First-principles data

- rhombohedral Ca2CdSO6 (R-3): DFT (r2SCAN) conduction-band effective mass 0.48 m₀
- In2AlP2As (I-4m2): MN15-L conduction-band effective mass 0.14 m₀
- SiGe9 (I-4m2): HISS conduction-band effective mass 0.26 m₀
- tetragonal AgGaGeSe4 (I-4): hybrid DFT (HSE06) conduction-band effective mass 0.19 m₀